Calculated properties

| Crystal | System | Theory | Remark | Result |
|---|---|---|---|---|
| HfO2 (polar orthorhombic Pca2₁) doped with Ho on 6.25% of the cation sublattice and charge-balanced by vacancies on 1.56% of O sites | 0 GPa, Hf30Ho2O63 quasirandom supercell, single configuration | r2SCAN+rVV10 | not checked against measurements | a 5.245 Å; lattice parameter b 5.033 Å; unit-cell edge c 5.072 Å |
| Hf_Mg + V_Mg co-doped rocksalt MgO (2 and 2 per 16 f.u.) | lowest-energy config. found, stress = 0, SG C2/m, pseudocubic a ≤ b ≤ c | LDA | not checked against measurements | lattice constant a 4.128 Å; b 4.249 Å; cell parameter along the c axis 4.249 Å; volume per formula unit 18.63 Å3; largest deviation of α, β or γ from 90° 0.4 deg |
| ZB AlN containing 4.17% magnesium and 4.17% germanium (cation basis) | 0 GPa, Al44Mg2Ge2N48 quasirandom supercell, single configuration | r2SCAN | not checked against measurements | a 4.386 Å |
| zinc blende AlN with Ti on 2.08% of the cation sites and C on 2.08% of the anion sites | stress-free, one quasi-random Al47TiCN47 cell | LDA | not checked against measurements | a 4.350 Å |